DFT results

Task: estimate the SevenNet-0 (machine-learned potential) result for the (110) facet of hieratite (potassium silicofluoride) (5.8 Å thin film).
Answer: surface energy σ 0.17 J/m²

Task: estimate the MACE-MPA-0 (machine-learned potential) result for the (001) surface of CoPtSi2 (P21) (14.1 Å film).
Answer: surface energy σ 1.23 J/m²

Q: What does PBEsol give for the (010) facet of TiTaAl4 intermetallic (Amm2, no. 38) (7.8 Å thin film)?
A: The surface energy σ is 1.95 J/m².

Q: What does r²SCAN give for the (100) surface of AlSb (Cmcm) (10.9 Å film)?
A: The surface energy σ is 0.45 J/m².

Q: What does rev-vdW-DF2 give for the (100) facet of tin lead germanide (SnPbGe2) (Pmn21, no. 31) (4.4 Å thin film) (remark: doubtful: it includes the strain energy of another functional's geometry)?
A: The surface energy σ is 0.59 J/m².

Q: What does PBE give for the (11-20) surface of ScAlO3 (R3c) (7.7 Å film)?
A: The surface energy σ is 1.42 J/m².

Q: What does MACE-MPA-0+D3(BJ) (machine-learned potential) give for a niobia(010) slab (Pmmn, no. 59) (6.4 Å thin film)?
A: The surface energy σ is 0.91 J/m².

Task: estimate the PET-MAD-S 1.6 (machine-learned potential) result for an alpha-cristobalite-like carbon dioxide(100) slab (4.0 Å thin film).
Answer: surface energy σ -0.73 J/m²

Q: What does r2SCAN+rVV10 give for the (100) surface of PtPdGeSi (Pmn21) (7.2 Å film) (remark: doubtful: it includes the strain energy of another functional's geometry)?
A: The surface energy σ is 1.65 J/m².

Q: What does PBE give for the (010) facet of tantalum titanium carbide (TaTi2C3) (Immm, no. 71) (6.6 Å thin film)?
A: The surface energy σ is 1.58 J/m².

Q: What does PET-OMat-S (machine-learned potential) give for the (100) facet of MnFeCo intermetallic (I4mm, no. 107) (7.0 Å thin film)?
A: The surface energy σ is 2.48 J/m².

Task: estimate the r²SCAN result for a beta-molybdenum digermanide(110) slab (11.8 Å thin film) (remark: doubtful: it includes the strain energy of another functional's geometry).
Answer: surface energy σ 1.83 J/m²

Q: What does PBE+D3(BJ) give for a gallium(III) arsenide(110) slab (8.0 Å thin film)?
A: The surface energy σ is 0.81 J/m².
Experiment gives it a surface energy of 0.86 J/m² (zinc-blende, (110) face).

Q: What does MEAM (force field) give for a palladium(110) slab (8.4 Å thin film)?
A: The surface energy σ is 1.73 J/m².
Measurements on Pd (fcc, Fm-3m) find a mean surface energy of 2.1 J/m².

Q: What does LDA give for an ordered PbS0.5Se0.5(11-20) slab (R3m, no. 160) (4.2 Å thin film)?
A: The surface energy σ is 0.35 J/m².

Q: What does MACE-MPA-0 (machine-learned potential) give for the (11-20) facet of lithium silver hydride (LiAgH3) (R3c, no. 161) (7.5 Å thin film)?
A: The surface energy σ is 0.27 J/m².

Q: What does PBEsol give for a B2 cobalt monoaluminide(110) slab (11.9 Å thin film) (remark: doubtful: it includes the strain energy of another functional's geometry)?
A: The surface energy σ is 2.36 J/m².

Task: estimate the MACE-MPA-0 (machine-learned potential) result for the (11-20) facet of bismuth ruthenium oxide (BiRuO3) (R3c, no. 161) (8.7 Å thin film).
Answer: surface energy σ 0.84 J/m²

Q: What does MACE-MPA-0 (machine-learned potential) give for the (010) surface of RhIrO4 (Cmmm) (12.7 Å film)?
A: The surface energy σ is 0.80 J/m².

Task: estimate the PET-OMat-S (machine-learned potential) result for the (10-10) facet of chromium platinum telluride (CrPtTe4) (P-3m1, no. 164) (3.4 Å thin film).
Answer: surface energy σ 0.34 J/m²

Q: What does PBE give for the (110) facet of NbRuCoAl intermetallic (P4mm, no. 99) (8.7 Å thin film) (remark: doubtful: it includes the strain energy of another functional's geometry)?
A: The surface energy σ is 1.71 J/m².

Q: What does r²SCAN give for an ordered Ta0.5Nb0.5As0.5P0.5(010) slab (Imm2, no. 44) (5.1 Å thin film) (remark: doubtful: it includes the strain energy of another functional's geometry)?
A: The surface energy σ is 2.70 J/m².

Q: What does PBEsol give for the (100) surface of CuBiOTe (P4/nmm) (4.0 Å film)?
A: The surface energy σ is 0.39 J/m².

Q: What does PBEsol give for the (11-20) facet of CoAg intermetallic (R-3m, no. 166) (5.3 Å thin film)?
A: The surface energy σ is 1.47 J/m².

Task: estimate the PBE result for a β-ruthenium tetraphosphide(001) slab (18.5 Å thin film) (remark: doubtful: it includes the strain energy of another functional's geometry).
Answer: surface energy σ 1.45 J/m²

Task: estimate the PET-OMat-S (machine-learned potential) result for a δ-tungsten mononitride(11-20) slab (8.5 Å thin film).
Answer: surface energy σ 1.73 J/m²

Q: What does PBE give for the (001) facet of titanium tantalum silicide (TiTa2Si6) (C222, no. 21) (6.6 Å thin film) (remark: doubtful: it includes the strain energy of another functional's geometry)?
A: The surface energy σ is 2.42 J/m².

Task: estimate the LDA result for the (001) surface of YNbO4 (P2/c) (10.5 Å film) (remark: doubtful: it includes the strain energy of another functional's geometry).
Answer: surface energy σ 1.38 J/m²

Q: What does PET-OMAD-S (machine-learned potential) give for a ZnSiSb2(11-20) slab (R3m, no. 160) (6.4 Å thin film)?
A: The surface energy σ is 0.43 J/m².

Task: estimate the PBE result for the (001) surface of tetragonal scheelite BiVO4 (I41/a) (11.6 Å film) (remark: doubtful: it includes the strain energy of another functional's geometry).
Answer: surface energy σ 0.33 J/m²

Q: What does PBE give for a rock-salt strontia(001) slab (Fm-3m, no. 225) (15.6 Å thin film)?
A: The surface energy σ is 0.51 J/m².

Task: estimate the PBEsol result for the (100) facet of stishovite (silicon dioxide) (8.5 Å thin film) (remark: doubtful: it includes the strain energy of another functional's geometry).
Answer: surface energy σ 1.29 J/m²
Measurements on SiO2 (phase not stated) find a mean surface energy of 0.287 J/m².